DFT results

- Au4LaBa (I-4m2), (1 0 0) facet, 8.4 Å thick: HISS (remark: doubtful: it includes the strain energy of another functional's geometry) surface energy 0.75 J m⁻²
- double perovskite NaCs2SbCl6, neutral interstitial Li (Li_i), 30 atoms per supercell: GGA-PBEsol cell spin magnetic moment 1 Bohr magnetons, largest atomic spin magnetic moment 0.353 Bohr magnetons